## monoclinic Ti2WSeTe5 in Cm, monoclinic
r2SCAN+rVV10 results
volume: 26.1 Å3/atom